At the PBEsol on HSE06 geometries level, the $\mathrm{F_{i}}$-$\mathrm{H_{i}}$ complex in c-indium oxide (charge +1, spin 1/2, about C1 symmetry, nucleus: In with 6 O at 2.08 to 2.27 Å, 2.27 Å from the atom with the most spin) (remark: the defect's images may have set the spin's place; the isotropic part lacks core polarization) shows an isotropic ¹¹⁵In hyperfine coupling a of -90.8 MHz and an axial ¹¹⁵In hyperfine coupling b (A∥ = a + 2b) of -1.62 MHz.